Calculated properties

rev-vdW-DF2 gives a single Pd adatom on θ-TaN(0001), with a full layer of NH in the places of the next N (remark: an idealized termination) a distance to the nearest H atom (at its lowest site) of 2.15 Å, a height above the clean surface's outermost atom (at its lowest site) of 0.71 Å, a Bader charge (at its lowest site) of 0.05 e and a magnitude of its Hirshfeld spin moment (at its lowest site) of 0.00 μB.